DFT results

Q: What does r2SCAN-L give for hexagonal Al2LaZn3 [No. 191]?
A: The heat of formation is -0.3 eV atom⁻¹.

Q: What does PBEsol+D3 give for trigonal Sn7Ge3PbSi [No. 156]?
A: The mean atomic volume is 30 Å3/atom.

Q: What does DFT (PBEsol) give for trigonal Cu2TiP2 [No. 164] (remark: without LO-TO splitting)?
A: The highest Γ-point phonon frequency is 353 cm⁻¹.

Q: What does DFT (PBEsol) give for HfRuP [P-62m] (remark: doubtful: the average over energy may be far from the value at the Fermi level itself, and can even change the other way)?
A: The electronic density of states near the Fermi level (within about 0.2 eV) is 0.601 states/eV per atom.

Task: estimate the WC result for rhombohedral Li2YO6I [No. 148] (P = 12 GPa).
Answer: calculated minimum direct energy gap 3.508 eV

Task: estimate the Stillinger-Weber (force field) result for monoclinic ordered Zn0.2Hg0.8S0.2Se0.2Te0.6 [No. 8].
Answer: wavenumber of the lowest-lying optical phonon at the Brillouin zone centre (negative if imaginary) 34.97 cm⁻¹

Q: What does DFT (r2SCAN) give for orthorhombic Lu2MnCo2 [No. 71] (at the lattice parameters of Y2MnCo2)?
A: The electronic density of states near the Fermi level (within about 0.2 eV) is 0.806 states/eV per atom, the spin polarization near the Fermi level is -33.69 % and the largest on-site spin moment is 3.733 μ_B.

Q: What does MS1 give for orthorhombic Cs2CdS2 [No. 72] ((010)-plane biaxial strain: +0.8%)?
A: The mean atomic volume is 37 Å3/atom.

Q: What does DFT (PBEsol) give for triclinic CuMg2As2O8 [No. 2]?
A: The isotropic shear modulus μ (Hill approximation) is 37.86 GPa, the aggregate Young's modulus Y (VRH) is 96.78 GPa, the largest on-site spin moment is 0.624 μ_B, the Poisson's ratio (Hill) is 0.278, the longitudinal sound velocity v_l (polycrystalline) is 5.457 km s⁻¹ and the v_t (polycrystal) is 3.025 km s⁻¹.

Q: What does DFT (LDA) give for cubic perovskite BaSiO3 [Pm-3m]?
A: The wavenumber of the lowest-lying optical phonon at the Brillouin zone centre (negative if imaginary) is 211.2 cm⁻¹.

Q: What does r2SCAN-L give for NbVPt3Zn [I4/mmm]?
A: The mean atomic volume is 15 Å3/atom.

Task: estimate the DFT (r2SCAN) result for tetragonal Cs2ZnCl5 [No. 123].
Answer: heat of formation -1.6 eV atom⁻¹